{"formula": "NaAgCdSnSe4", "sg": "I-4", "case": "temperature: 300", "xc": "Boltzmann equation in PET-MAD, on a structure that the potential relaxed and DFT didn't", "orientationally averaged κ_ph at T = 300 K from the BTE with MLIP force constants [W/m·K]": 0.48, "lattice thermal conductivity (LTC) along the highest-LTC direction, MLFF-based BTE, 300 K [W/m·K]": 0.49, "lattice thermal conductivity along the least conductive direction at 300 K (BTE, machine-learned potential) [W/m·K]": 0.47, "anisotropy factor κ_lat(max)/κ_lat(min) at T = 300 K from the BTE with MLIP force constants": 1.06, "average lattice thermal conductivity without isotope scattering at 300 K from the Boltzmann transport equation with a machine-learned interatomic potential [W/m·K]": 0.48, "MLIP-predicted mean relative line width of the phonon modes at 300 K from the Peierls-Boltzmann equation [%]": 6.37}
{"formula": "BaMgPt2O6", "sg": "R-3", "case": "temperature: 300", "xc": "Boltzmann equation in PET-MAD, on a structure that the potential relaxed and DFT didn't", "orientationally averaged κ_ph at T = 300 K from the BTE with MLIP force constants [W/m·K]": 9.89, "lattice thermal conductivity (LTC) along the highest-LTC direction, MLFF-based BTE, 300 K [W/m·K]": 12.67, "lattice thermal conductivity along the least conductive direction at 300 K (BTE, machine-learned potential) [W/m·K]": 4.33, "anisotropy factor κ_lat(max)/κ_lat(min) at T = 300 K from the BTE with MLIP force constants": 2.93, "average lattice thermal conductivity without isotope scattering at 300 K from the Boltzmann transport equation with a machine-learned interatomic potential [W/m·K]": 10.02, "MLIP-predicted mean relative line width of the phonon modes at 300 K from the Peierls-Boltzmann equation [%]": 1.07}
{"formula": "La₂Sn₂O₇", "sg": "Fd3̄m, no. 227", "case": "temperature: 300", "xc": "Boltzmann equation in PET-MAD, on a structure that the potential relaxed and DFT didn't", "orientationally averaged κ_ph at T = 300 K from the BTE with MLIP force constants [W/m·K]": 5.97, "lattice thermal conductivity (LTC) along the highest-LTC direction, MLFF-based BTE, 300 K [W/m·K]": 5.97, "lattice thermal conductivity along the least conductive direction at 300 K (BTE, machine-learned potential) [W/m·K]": 5.97, "anisotropy factor κ_lat(max)/κ_lat(min) at T = 300 K from the BTE with MLIP force constants": 1.00, "average lattice thermal conductivity without isotope scattering at 300 K from the Boltzmann transport equation with a machine-learned interatomic potential [W/m·K]": 5.99, "MLIP-predicted mean relative line width of the phonon modes at 300 K from the Peierls-Boltzmann equation [%]": 2.19}
{"formula": "Be₂Si₂As₃P", "sg": "Pmm2, no. 25", "case": "temperature: 300", "xc": "Boltzmann equation in PET-MAD, on a structure that the potential relaxed and DFT didn't", "orientationally averaged κ_ph at T = 300 K from the BTE with MLIP force constants [W/m·K]": 101.45, "lattice thermal conductivity (LTC) along the highest-LTC direction, MLFF-based BTE, 300 K [W/m·K]": 118.95, "lattice thermal conductivity along the least conductive direction at 300 K (BTE, machine-learned potential) [W/m·K]": 68.31, "anisotropy factor κ_lat(max)/κ_lat(min) at T = 300 K from the BTE with MLIP force constants": 1.74, "average lattice thermal conductivity without isotope scattering at 300 K from the Boltzmann transport equation with a machine-learned interatomic potential [W/m·K]": 102.35, "MLIP-predicted mean relative line width of the phonon modes at 300 K from the Peierls-Boltzmann equation [%]": 0.27}
{"formula": "CaZn2N2", "sg": "P-3m1", "case": "temperature: 300", "xc": "Boltzmann equation in PET-MAD, on a structure that the potential relaxed and DFT didn't", "orientationally averaged κ_ph at T = 300 K from the BTE with MLIP force constants [W/m·K]": 9.92, "lattice thermal conductivity (LTC) along the highest-LTC direction, MLFF-based BTE, 300 K [W/m·K]": 10.59, "lattice thermal conductivity along the least conductive direction at 300 K (BTE, machine-learned potential) [W/m·K]": 8.59, "anisotropy factor κ_lat(max)/κ_lat(min) at T = 300 K from the BTE with MLIP force constants": 1.23, "average lattice thermal conductivity without isotope scattering at 300 K from the Boltzmann transport equation with a machine-learned interatomic potential [W/m·K]": 10.26, "MLIP-predicted mean relative line width of the phonon modes at 300 K from the Peierls-Boltzmann equation [%]": 2.57}
{"formula": "CsLuO₂", "sg": "P2₁/c, no. 14", "case": "temperature: 300", "xc": "Boltzmann equation in PET-MAD, on a structure that the potential relaxed and DFT didn't", "orientationally averaged κ_ph at T = 300 K from the BTE with MLIP force constants [W/m·K]": 2.04, "lattice thermal conductivity (LTC) along the highest-LTC direction, MLFF-based BTE, 300 K [W/m·K]": 3.23, "lattice thermal conductivity along the least conductive direction at 300 K (BTE, machine-learned potential) [W/m·K]": 1.30, "anisotropy factor κ_lat(max)/κ_lat(min) at T = 300 K from the BTE with MLIP force constants": 2.48, "average lattice thermal conductivity without isotope scattering at 300 K from the Boltzmann transport equation with a machine-learned interatomic potential [W/m·K]": 2.04, "MLIP-predicted mean relative line width of the phonon modes at 300 K from the Peierls-Boltzmann equation [%]": 3.10}
{"formula": "LaBO3", "sg": "Pnma", "case": "temperature: 300", "xc": "Boltzmann equation in PET-MAD, on a structure that the potential relaxed and DFT didn't", "orientationally averaged κ_ph at T = 300 K from the BTE with MLIP force constants [W/m·K]": 3.36, "lattice thermal conductivity (LTC) along the highest-LTC direction, MLFF-based BTE, 300 K [W/m·K]": 3.67, "lattice thermal conductivity along the least conductive direction at 300 K (BTE, machine-learned potential) [W/m·K]": 3.08, "anisotropy factor κ_lat(max)/κ_lat(min) at T = 300 K from the BTE with MLIP force constants": 1.19, "average lattice thermal conductivity without isotope scattering at 300 K from the Boltzmann transport equation with a machine-learned interatomic potential [W/m·K]": 3.59, "MLIP-predicted mean relative line width of the phonon modes at 300 K from the Peierls-Boltzmann equation [%]": 2.55}
{"formula": "CsTlZrTe₃", "sg": "P2₁/c, no. 14", "case": "temperature: 300", "xc": "Boltzmann equation in PET-MAD, on a structure that the potential relaxed and DFT didn't", "orientationally averaged κ_ph at T = 300 K from the BTE with MLIP force constants [W/m·K]": 0.30, "lattice thermal conductivity (LTC) along the highest-LTC direction, MLFF-based BTE, 300 K [W/m·K]": 0.60, "lattice thermal conductivity along the least conductive direction at 300 K (BTE, machine-learned potential) [W/m·K]": 0.15, "anisotropy factor κ_lat(max)/κ_lat(min) at T = 300 K from the BTE with MLIP force constants": 4.13, "average lattice thermal conductivity without isotope scattering at 300 K from the Boltzmann transport equation with a machine-learned interatomic potential [W/m·K]": 0.31, "MLIP-predicted mean relative line width of the phonon modes at 300 K from the Peierls-Boltzmann equation [%]": 7.04}
{"formula": "MgO", "sg": "Fm3̄m, no. 225", "case": "temperature: 300", "experimental value": "thermal conductivity = 38 W/(m K) (ceramic, 298 K)", "xc": "Boltzmann equation in PET-OMat, on a structure that the potential relaxed and DFT didn't", "orientationally averaged κ_ph at T = 300 K from the BTE with MLIP force constants [W/m·K]": 44.60, "lattice thermal conductivity (LTC) along the highest-LTC direction, MLFF-based BTE, 300 K [W/m·K]": 44.60, "lattice thermal conductivity along the least conductive direction at 300 K (BTE, machine-learned potential) [W/m·K]": 44.60, "anisotropy factor κ_lat(max)/κ_lat(min) at T = 300 K from the BTE with MLIP force constants": 1.00, "average lattice thermal conductivity without isotope scattering at 300 K from the Boltzmann transport equation with a machine-learned interatomic potential [W/m·K]": 49.27, "MLIP-predicted mean relative line width of the phonon modes at 300 K from the Peierls-Boltzmann equation [%]": 0.90}
{"formula": "Mg₃Cd₅Sb₈", "sg": "P1, no. 1", "case": "temperature: 300", "xc": "Boltzmann equation in PET-MAD, on a structure that the potential relaxed and DFT didn't", "orientationally averaged κ_ph at T = 300 K from the BTE with MLIP force constants [W/m·K]": 1.10, "average lattice thermal conductivity without isotope scattering at 300 K from the Boltzmann transport equation with a machine-learned interatomic potential [W/m·K]": 1.11, "MLIP-predicted mean relative line width of the phonon modes at 300 K from the Peierls-Boltzmann equation [%]": 4.00, "relative coherence contribution to the lattice thermal conductivity at 300 K (BTE, machine-learned potential) [%]": 12.00, "fraction of the scattering of heat-carrying phonons arising from four-phonon (4ph) processes at 300 K in a Boltzmann transport calculation with a machine learning interatomic potential (MLIP) [%]": 11.0, "phonon mean free path at 50% cumulative lattice thermal conductivity at 300 K (BTE, machine-learning potential) [nm]": 58.6}
{"formula": "ZnBeTe₂", "sg": "Pmn2₁, no. 31", "case": "temperature: 300", "xc": "Boltzmann equation in PET-MAD, on a structure that the potential relaxed and DFT didn't", "orientationally averaged κ_ph at T = 300 K from the BTE with MLIP force constants [W/m·K]": 20.46, "lattice thermal conductivity (LTC) along the highest-LTC direction, MLFF-based BTE, 300 K [W/m·K]": 21.56, "lattice thermal conductivity along the least conductive direction at 300 K (BTE, machine-learned potential) [W/m·K]": 19.86, "anisotropy factor κ_lat(max)/κ_lat(min) at T = 300 K from the BTE with MLIP force constants": 1.09, "average lattice thermal conductivity without isotope scattering at 300 K from the Boltzmann transport equation with a machine-learned interatomic potential [W/m·K]": 21.68, "MLIP-predicted mean relative line width of the phonon modes at 300 K from the Peierls-Boltzmann equation [%]": 0.68}
{"formula": "EuTa₂WSe₃S₃", "sg": "P6̄2m, no. 189", "case": "temperature: 300", "xc": "Boltzmann equation in PET-OMat, on a structure that the potential relaxed and DFT didn't", "orientationally averaged κ_ph at T = 300 K from the BTE with MLIP force constants [W/m·K]": 5.72, "lattice thermal conductivity (LTC) along the highest-LTC direction, MLFF-based BTE, 300 K [W/m·K]": 7.63, "lattice thermal conductivity along the least conductive direction at 300 K (BTE, machine-learned potential) [W/m·K]": 1.92, "anisotropy factor κ_lat(max)/κ_lat(min) at T = 300 K from the BTE with MLIP force constants": 3.98, "average lattice thermal conductivity without isotope scattering at 300 K from the Boltzmann transport equation with a machine-learned interatomic potential [W/m·K]": 5.91, "MLIP-predicted mean relative line width of the phonon modes at 300 K from the Peierls-Boltzmann equation [%]": 0.56}
{"formula": "Os₃Ge₄P₃", "sg": "Im3̄m, no. 229", "case": "temperature: 300", "xc": "Boltzmann equation in PET-MAD, on a structure that the potential relaxed and DFT didn't", "orientationally averaged κ_ph at T = 300 K from the BTE with MLIP force constants [W/m·K]": 7.87, "lattice thermal conductivity (LTC) along the highest-LTC direction, MLFF-based BTE, 300 K [W/m·K]": 7.87, "lattice thermal conductivity along the least conductive direction at 300 K (BTE, machine-learned potential) [W/m·K]": 7.87, "anisotropy factor κ_lat(max)/κ_lat(min) at T = 300 K from the BTE with MLIP force constants": 1.00, "average lattice thermal conductivity without isotope scattering at 300 K from the Boltzmann transport equation with a machine-learned interatomic potential [W/m·K]": 8.07, "MLIP-predicted mean relative line width of the phonon modes at 300 K from the Peierls-Boltzmann equation [%]": 0.81}
{"formula": "Bi₄MgSi₃O₁₃", "sg": "P6₃, no. 173", "case": "temperature: 300", "xc": "Boltzmann equation in PET-MAD, on a structure that the potential relaxed and DFT didn't", "orientationally averaged κ_ph at T = 300 K from the BTE with MLIP force constants [W/m·K]": 1.14, "lattice thermal conductivity (LTC) along the highest-LTC direction, MLFF-based BTE, 300 K [W/m·K]": 1.28, "lattice thermal conductivity along the least conductive direction at 300 K (BTE, machine-learned potential) [W/m·K]": 1.08, "anisotropy factor κ_lat(max)/κ_lat(min) at T = 300 K from the BTE with MLIP force constants": 1.18, "average lattice thermal conductivity without isotope scattering at 300 K from the Boltzmann transport equation with a machine-learned interatomic potential [W/m·K]": 1.15, "MLIP-predicted mean relative line width of the phonon modes at 300 K from the Peierls-Boltzmann equation [%]": 4.85}
{"formula": "ZrMoC2", "sg": "P63/mmc", "case": "temperature: 300", "xc": "Boltzmann equation in PET-MAD, on a structure that the potential relaxed and DFT didn't", "orientationally averaged κ_ph at T = 300 K from the BTE with MLIP force constants [W/m·K]": 19.45, "lattice thermal conductivity (LTC) along the highest-LTC direction, MLFF-based BTE, 300 K [W/m·K]": 21.20, "lattice thermal conductivity along the least conductive direction at 300 K (BTE, machine-learned potential) [W/m·K]": 15.96, "anisotropy factor κ_lat(max)/κ_lat(min) at T = 300 K from the BTE with MLIP force constants": 1.33, "average lattice thermal conductivity without isotope scattering at 300 K from the Boltzmann transport equation with a machine-learned interatomic potential [W/m·K]": 24.01, "MLIP-predicted mean relative line width of the phonon modes at 300 K from the Peierls-Boltzmann equation [%]": 1.00}
{"formula": "Cs8TlPb6BiO12", "sg": "R3", "case": "temperature: 300", "xc": "Boltzmann equation in PET-MAD, on a structure that the potential relaxed and DFT didn't", "orientationally averaged κ_ph at T = 300 K from the BTE with MLIP force constants [W/m·K]": 0.62, "lattice thermal conductivity (LTC) along the highest-LTC direction, MLFF-based BTE, 300 K [W/m·K]": 0.64, "lattice thermal conductivity along the least conductive direction at 300 K (BTE, machine-learned potential) [W/m·K]": 0.61, "anisotropy factor κ_lat(max)/κ_lat(min) at T = 300 K from the BTE with MLIP force constants": 1.05, "average lattice thermal conductivity without isotope scattering at 300 K from the Boltzmann transport equation with a machine-learned interatomic potential [W/m·K]": 0.62, "MLIP-predicted mean relative line width of the phonon modes at 300 K from the Peierls-Boltzmann equation [%]": 7.80}